Formula & System & Theory & Remark & Result \\
\hline
fluorosilicate glass (SiOF) with 7 atomic percent fluorine (model composition Si₃₆F₈O₆₈) & reaction Si-F + H2S → Si-SH + HF of one molecule with one Si-F bond, at one 1.58 Å bond picked as typical, with the attacked Si bonded to F at 1.58, O at 1.60, O at 1.62 and O at 1.62 Å, and the leaving F to 1 Si, before the molecule comes & r²SCAN+rVV10 & the glass is a bond-switching model & Bader charge of the attacked Si 3.28 e; Bader charge of the leaving F -0.84 e \\
surface reaction MoCl₅* + SiCl₃* → MoCl₄* + SiCl₄* on the Si-terminated (101̄1) surface of hexagonal MoSi₂ & - & optB88-vdW//rev-vdW-DF2 & this method puts whole depositions too far uphill; the surface itself rearranges & reaction energy (each species adsorbed separately) 0.20 eV \\
interstitial oxygen near the interface between amorphous HfO₂ and the underlying amorphous In₃GaZn₂O₈ & 5.1 Å into the amorphous HfO2 from interface 1, bonded to 3 Hf + 1 O at charge +2, bonded to 3 Hf at charge -2 & r2SCAN & one site in one model; the glass itself may hold the carrier; includes a wider rearrangement of the stack; the defect moves or rebonds away from this site; the same calculation in HSE06 missed its lab check & transition level above valence band of amorphous In3GaZn2O8 (0/-2) 0.22 eV \\
hydroxylated wz-ZnO(0001) with 5.6 OH per nm² in bridging positions & band of the symmetric Mo-O stretch of O bonded to Mo and Zn (one mode per cell) at the reacting site after the step O-H* + MoO2Cl2 → O-MoO2Cl* + HCl, 1.1 nm² cell & PBEsol & not checked against measurements; the slab has an unscreened polarization field; the product may have lower forms; rough, from few k-points & infrared intensity (per cell, summed over both in-plane directions) 5.6 km/mol \\